DFT results

compound, symmetry, method, result, experimental value
NaLi7V8B18F2, P3m1, r²SCAN, density ρ 3.33 g/cm³; decomposition energy (negative if stable) 31 meV per atom; atomisation energy per atom 5.39 eV atom⁻¹; density of states at the Fermi level 0.33 per eV per atom, -
Cm2MoO6, P2/c, r2SCAN+U, density ρ 9.45 g/cm³; decomposition energy (negative if stable) 26 meV per atom, -
KWO3 (potassium tungsten oxide), Pn-3, r²SCAN, density ρ 6.35 g/cm³; decomposition energy (negative if stable) 77 meV per atom; atomisation energy per atom 5.72 eV atom⁻¹, -
PbZr31O64 (lead zirconium oxide), P-42m, r²SCAN, density ρ 6.18 g/cm³; decomposition energy (negative if stable) 30 meV per atom; atomisation energy per atom 7.39 eV atom⁻¹, -
Ca15LaHf15AsO48, P1, r²SCAN, density ρ 6.90 g/cm³; decomposition energy (negative if stable) 27 meV per atom; atomisation energy per atom 6.94 eV atom⁻¹, -
LaSi (lanthanum silicide), Cmcm, r²SCAN, density ρ 5.37 g/cm³; decomposition energy (negative if stable) -33 meV per atom; atomisation energy per atom 5.11 eV atom⁻¹; density of states at the Fermi level 0.72 per eV per atom, LaSi (Pnma): density = 5.43 g/cm³ (X-ray)
AgSc15O15(SeO3)7(SeO4), P1, r²SCAN, density ρ 3.87 g/cm³; decomposition energy (negative if stable) 43 meV per atom; atomisation energy per atom 5.65 eV atom⁻¹, -
intermetallic Ag4Cd2Al3, Amm2, r²SCAN, density ρ 7.74 g/cm³; decomposition energy (negative if stable) 87 meV per atom; atomisation energy per atom 2.67 eV atom⁻¹; density of states at the Fermi level 0.27 per eV per atom, -
MoIn15Al16Sb32, P-42m, r²SCAN, density ρ 4.98 g/cm³; decomposition energy (negative if stable) 49 meV per atom; atomisation energy per atom 3.03 eV atom⁻¹, -
hexagonal MnAs, -, r2SCAN+rVV10, density ρ 6.31 g/cm³; decomposition energy (negative if stable) -68 meV per atom; atomisation energy per atom 3.72 eV atom⁻¹; density of states at the Fermi level 0.40 per eV per atom, density = 6.3 g/cm³
Pb2BiVO6 (lead bismuth vanadium oxide), Cmc2_1, r²SCAN, density ρ 7.77 g/cm³; decomposition energy (negative if stable) 7 meV per atom; atomisation energy per atom 4.76 eV atom⁻¹, -
GaSbO4, P2_12_12, r²SCAN, density ρ 6.67 g/cm³; decomposition energy (negative if stable) 18 meV per atom; atomisation energy per atom 4.57 eV atom⁻¹, "GaSbO4 (tetragonal, P42/mnm): density = 6.57 g/cm³"
alpha-Al2O3, R-3c, r²SCAN, density ρ 3.99 g/cm³; decomposition energy (negative if stable) -314 meV per atom; atomisation energy per atom 6.45 eV atom⁻¹, "density = 3970 kg/m³ (hexagonal), cohesive energy = 731 kcal/mol, or 6.34 eV per atom (corundum)"
LiBiO2(OH)2, Pm, r2SCAN+rVV10, density ρ 5.65 g/cm³; atomisation energy per atom 3.73 eV atom⁻¹, -
Ba16TiOsW6O40, Cm, r²SCAN, density ρ 7.06 g/cm³; decomposition energy (negative if stable) 14 meV per atom; atomisation energy per atom 6.09 eV atom⁻¹, -
NiSi (nickel silicide), Cmcm, r²SCAN, density ρ 5.80 g/cm³; atomisation energy per atom 4.91 eV atom⁻¹; density of states at the Fermi level 0.283 per eV per atom, NiSi (Pnma): density = 5.93 g/cm³